Computed values

Task: estimate the RPBE on r2SCAN+rVV10 geometries result for a short-circuited Ru(0001)/wurtzite AlN(0001)/Ru(0001) capacitor (8 cation planes thick, hcp Ru strained to fit the film, abrupt single-domain model, with 1 N added for each outermost cation at its top interface, polarized away from the top interface) (remark: not checked against measurements; sensitive to the k-mesh in the reference capacitor).
Answer: Δ(E_CBM − E_F) at the top interface relative to the stoichiometric termination 0.24 eV

Q: What does rev-vdW-DF2 give for the reaction AlH3(N(CH3)3)* → AlH2(N(CH3)3)* + H* on Al/Ni-terminated NiAl(110) precovered with 3.0 Me-amd per nm² (1.64 nm² cell, Me-amd: N,N'-dimethylacetamidinate) (remark: this method missed its lab check on clean surfaces' barriers; getting through the layer probably has a higher barrier)?
A: The activation energy (E_a) relative to the adsorbed reactant state is 0.13 eV and the E_TS − E(gas-phase reactant) is -0.29 eV.

Q: What does rev-vdW-DF2 give for solid Os(C7H10)(C6H6) (C7H10 has SMILES CC1=CCCC=C1) (molecular crystal, space group P212121, 4 formula units per primitive cell, hypothetical crystal structure derived from that of the Ru analogue) (remark: this method missed its lab check on differences between like compounds; melting and decomposition are ignored; this method overstates metal-organics' vapor pressures, on average over tenfold; this functional's sublimation energies depend on the pseudopotentials)?
A: The log10 vapour pressure (Pa) at 25 °C is -0.9, the log10 vapour pressure (Pa) at 50 °C is 0.4, the log10 vapour pressure (Pa) at 100 °C is 2.4, the log10 vapour pressure (Pa) at 150 °C is 4.0 and the T_sub at a vapor pressure of 1 Torr is 365 K.

Task: estimate the rev-vdW-DF2 result for the reaction AlH3F* → AlH3* + F* on Al/Ru-terminated RuAl(110).
Answer: TS Al···F distance (bond cleavage) 2.87 angstrom, absolute value of the transition-state imaginary frequency, frozen slab 38 1/cm, total net Bader charge of the adsorbed species in the TS geometry -0.26 e and zero-point energy contribution to the forward activation barrier -0.05 eV

Q: What does DFT-r2SCAN give for an O atom (bonded to 3 In and 1 Zn; 3.48 Å from the defect) at an O vacancy holding one H (charge -1; as H on metal; the missing O was bonded to 1 In, 1 Ga and 2 Zn; nearest metals In at 2.0 Å, Zn at 2.0 Å, Zn at 2.1 Å, Ga at 2.2 Å and Zn at 3.4 Å) in amorphous multicomponent oxide with In, Ga and Zn cations in a mole ratio of 1:1:2 (remark: such values missed their lab check; a learned potential made the glass; metals trap two of the electrons, and in HSE06 such forms are almost never as stable as charge +1)?
A: The ¹⁷O quadrupolar coupling constant C_Q is 1.21 MHz and the quadrupolar asymmetry parameter η_Q is 0.39.

Q: What does DFT-r2SCAN give for Be-Ti codoped zincblende AlN with 12.5% and 12.5% of the cations replaced, respectively (0 GPa, Al36Be6Ti6N48 quasirandom supercell, single configuration) (remark: not checked against measurements)?
A: The unit-cell parameter a is 4.358 angstrom.

Task: estimate the r2SCAN with half a core hole result for an O atom (of a hydroxyl; neighbours Zn at 2.02 Å (which has 4 O), Zn at 2.03 Å (4 O), Zn at 2.08 Å (4 O); H at 0.997 Å; 1.0 Å from the defect) at interstitial H (charge +1; as a hydroxyl; nearest metals Zn at 2.3 Å, Zn at 2.4 Å, Zn at 2.6 Å, In at 2.8 Å and Zn at 3.0 Å) in amorphous multicomponent oxide with In, Ga and Zn cations in a mole ratio of 5:1:3 (spectrum broadened by 1 eV, photon energies calibrated using the experimental ZnO peak) (remark: such values missed their lab check; a learned potential made the glass).
Answer: O K-edge absorption onset at a cross section of 0.25 Mb 534.01 eV, centroid energy of the O K-edge absorption spectrum between 528 and 548 eV 540.12 eV, energy position of peak 1 of 3 in the O K-edge X-ray absorption near-edge structure 535.9 eV, hν at the 2nd of 3 O K-edge absorption maxima 538.7 eV and position of the 3rd of 3 oxygen K-edge X-ray absorption peaks 540.4 eV

Task: estimate the harmonic transition-state theory on RPBE//rev-vdW-DF2 result for the HCO–H bond-breaking step HCHO* → HCO* + H* on Al-terminated D023-ZrAl3(110).
Answer: log10 k_fwd (s⁻¹) at 200 °C 0.9, log10 k_fwd (s⁻¹) at 300 °C 3.0, log10 k_fwd (s⁻¹) at 400 °C 4.5, log10 of the reverse reaction rate per site in s⁻¹ at unit coverages and 300 °C 8.4 and log10 of the reactive sticking coefficient at 300 °C -2.5